First-principles data

Crystal; System; Theory; Remark; E_form using solid Co and CH4, H2O and H2 gases as references [eV]
Co(acac) adsorbed on Co(0001); acac: acetylacetonate; RPBE//rev-vdW-DF2; the same calculation in rev-vdW-DF2 missed its lab check; 7.58